r2SCAN+rVV10 run on bare (100) face of TiN, reaction [C4H9S]* + Mo(CO)6 → [C4H9S]Mo(CO)5* + CO at a full inhibitor layer of butanethiol (bound by BuSH → C4H9S* + ½ H2; 5.6 per nm²), less one molecule per cell,, 1.78 nm² supercell (remark: not checked against measurements; the reference layer relaxed to a lower form) finished: energy change of reaction from isolated reactants to adsorbed products = 1.17 eV, reaction energy between isolated reactants and isolated products = 0.97 eV
transition-state theory on r2SCAN+rVV10 run on clean tungsten (110) surface, reaction LaCp3 → C15H14La* + H* (by C-H scission; LaCp3 = tris(cyclopentadienyl)lanthanum) at a full inhibitor layer of butanethiol (bound by BuSH → C4H9S* + ½ H2; 6.1 per nm²), less one molecule per cell,, at a gas pressure of 10 Pa, in a 1.48 nm² simulation cell (remark: not checked against measurements; from a constrained structure, not a true saddle; the final products' energy is unknown; the inhibitors move aside, over an unknown barrier; the reference layer relaxed to a lower form; the top may be a constrained point on the way into the layer; with estimated vibrations) finished: log10 of the site-normalised net rate (s⁻¹) at 150 °C, parallel reactions not considered = -38.8, log10 of the site-normalised net rate (s⁻¹) at 250 °C, parallel reactions not considered = -32.0, log10 of the site-normalised net rate (s⁻¹) at 350 °C, parallel reactions not considered = -27.2
transition-state theory on r2SCAN+rVV10 (no better than guessing on published processes) run on Cu(111) (clean) vs. a-HfO2 (6.7 OH nm⁻²), initial uptake of dicarbonyl(cyclopentadienyl)cobalt with no inhibitor, P_prec = 10 Pa (remark: this method missed its lab check on sticking probabilities; first steps on ideal surfaces, not a film's selectivity; one patch of a glass that a learned potential made; the limits are for a further step that takes 1 s or no time; this approach missed its lab check on selectivity; uptake on Cu(111) may be too high; uptake on HfO2 is rough) finished: lower bound on the base-10 logarithm of the uptake rate on Cu(111) relative to HfO2 at 250 °C = 8.3, lower bound on the base-10 logarithm of the uptake rate on Cu(111) relative to HfO2 at 350 °C = 7.0, upper estimate of log10 of the uptake rate on Cu(111) relative to HfO2 at 250 °C = 10.9, upper estimate of log10 of the uptake rate on Cu(111) relative to HfO2 at 350 °C = 9.9
transition-state theory on ωB97M-V//r2SCAN+rVV10 run on amorphous WO3, OH coverage 4.1 nm⁻² (native WOx model), reaction O-H* + MoO2Cl2 → O-MoO2Cl* + HCl at a full inhibitor layer of butylphosphonic acid (bound by BuPO3H2 + OH* → PC4H10O3* + H2O; 1.4 per nm²), less one molecule per cell,, at a gas pressure of 10 Pa, in a 1.46 nm² simulation cell (remark: not checked against measurements; a lower path may exist; from a constrained structure, not a true saddle; one patch of a glass that a learned potential made; the constraint may raise the top; with estimated vibrations) finished: log10(k/s⁻¹) from the adsorbed state at 400 °C = 7.7
rev-vdW-DF2//r2SCAN+rVV10 run on bare Cu(111), reaction Ru(tmm)(CO)3 → Ru(CO)3* + tmm* (Ru(tmm)(CO)3 = tricarbonyl(trimethylenemethane)ruthenium) at a full inhibitor layer of 1,3-diisopropylimidazol-2-ylidene (bound by IiPr → IiPr*; 1.3 per nm²), 1.48 nm² cell (remark: not checked against measurements; from a constrained structure, not a true saddle; the top may be a constrained point on the way into the layer) finished: saddle-point energy relative to the isolated reactants = 1.08 eV, shift of the transition-state energy by the inhibitor, inhibited less uninhibited surface, each at its best site = 1.09 eV
optB88-vdW//r2SCAN+rVV10 run on clean ruthenium (10-10) surface, reaction Ru(EtCp)2 → C14H17Ru* + H* (by C-H scission; Ru(EtCp)2 = bis(ethylcyclopentadienyl)ruthenium) at a full inhibitor layer of aniline (bound by aniline → C6H6N* + ½ H2; 3.3 per nm²), less one molecule per cell,, 0.92 nm² supercell (remark: not checked against measurements; its electronic state is in doubt; r2SCAN+rVV10's magnetism here may be an artefact) finished: saddle-point energy relative to the isolated reactants = -0.76 eV, shift of the transition-state energy by the inhibitor, inhibited less uninhibited surface, each at its best site = 2.39 eV, energy change of reaction from isolated reactants to adsorbed products = -1.32 eV
transition-state theory on HSE06-D3(BJ)//r2SCAN+rVV10 run on a-SiO2 slab with 4.1 surface OH per nm², MoCl5 adsorbed on a full inhibitor layer of (dimethylamino)dimethyl(octyl)silane (bound by SiMe2(nOct)(NMe2) + H* → SiC10H23* + C2H7N; 2.8 per nm²), less one molecule per cell,, 1.45 nm² supercell (remark: not checked against measurements; a better pose may have been missed; one patch of a glass that a learned potential made; the reference layer relaxed to a lower form; the slab has a lower form; with estimated vibrations) finished: Arrhenius desorption activation energy of the intact molecule at 400 °C = 0.61 eV, decadic logarithm of the molecular desorption rate constant in s⁻¹ at 250 °C = 10.6, decadic logarithm of the molecular desorption rate constant in s⁻¹ at 400 °C = 12.0, decadic logarithm of the molecular desorption rate constant in s⁻¹ at 550 °C = 12.8
transition-state theory on optB88-vdW//r2SCAN+rVV10 (no better than guessing on published processes) run on bare Ru(0001) against bare a-Al2O3, initial uptake of (1-ethyl-1,4-cyclohexadiene)(ethylbenzene)ruthenium with no inhibitor, P_prec = 10 Pa (remark: r2SCAN+rVV10 missed its lab check on sticking probabilities; first steps on ideal surfaces, not a film's selectivity; one patch of a glass that a learned potential made; this approach missed its lab check on selectivity; uptake on Ru(0001) may be too high; uptake on bare Al2O3 is rough) finished: log10 relative uptake rate of Ru(0001) with respect to the bare surface of Al2O3 at 150 °C = 0.0
r2SCAN+rVV10 run on amorphous-like RuO2 layer on Ru(0001) with 3.8 surface OH per nm² (modelling Ru's native oxide), reaction O-H* + Ti(NMe2)4 → O-Ti(NMe2)3* + HNMe2 (Ti(NMe2)4 = tetrakis(dimethylamido)titanium), 1.57 nm² supercell (remark: not checked against measurements; its electronic state is in doubt; one patch of a glass that a learned potential made) finished: reaction energy between isolated reactants and isolated products = -2.55 eV, reaction energy for desorption of the gaseous product = 1.17 eV
rev-vdW-DF2//r2SCAN+rVV10 run on amorphous HfO2 with 6.7 OH per nm², reaction C5H9O2* + H2O → tBuCOOH + OH* at a full inhibitor layer of pivalic acid (bound by tBuCOOH + OH* → C5H9O2* + H2O; 3.3 per nm²), 1.19 nm² cell (remark: r2SCAN+rVV10 missed its lab check on layers' densities and losses; one patch of a glass that a learned potential made) finished: energy change of reaction from isolated reactants to adsorbed products = -0.11 eV, reaction energy between isolated reactants and isolated products = 0.77 eV, reaction energy for desorption of the gaseous product = 0.87 eV
transition-state theory on rev-vdW-DF2//r2SCAN+rVV10 run on a-Al2O3 slab with 7.2 surface OH per nm², WCl5 adsorbed on a full inhibitor layer of bis(dimethylamino)dimethylsilane (bound by SiMe2(NMe2)2 + H* → SiC4H12N* + C2H7N; 1.8 per nm²), 1.11 nm² supercell (remark: not checked against measurements; it binds more strongly between the inhibitors; one patch of a glass that a learned potential made; rates may be too high at low temperature; the slab has a lower form; with estimated vibrations) finished: Arrhenius desorption activation energy of the intact molecule at 400 °C = 0.76 eV, decadic logarithm of the molecular desorption rate constant in s⁻¹ at 250 °C = 11.3, decadic logarithm of the molecular desorption rate constant in s⁻¹ at 400 °C = 13.0
HSE06-D3(BJ)//r2SCAN+rVV10 run on 2×1-reconstructed Si(100) with both atoms of each dimer terminated by one H apiece, reaction Si-H* + Mo(NtBu)2(NMe2)2 → Si-(Mo(NtBu)2(NMe2)2·H)* (Mo(NtBu)2(NMe2)2 = bis(tert-butylimido)bis(dimethylamido)molybdenum), 2.36 nm² supercell (remark: not checked against measurements) finished: energy change of reaction from isolated reactants to adsorbed products = -0.98 eV